According to PBEsol against the same mixture relaxed again, monoclinic Pt2LaSr7 in C2 (compare: mixture) has an energy above the competing phase assemblage at the GGA-PBEsol level of 42 meV atom⁻¹.